Computed values

crystal & theory & log₁₀ of the hole density in cm⁻³ & acceptor ionization energy [eV] & supersaturation expressed as a chemical potential difference [eV] \\
\hline
SnSe (dopant: Na, doping density: 10^20.25/cm³, growth: 495 °C at anion share 0.7) & VASP (PBEsol with hybrid band edges) & 20.24 & 0.00163 & 0.135 \\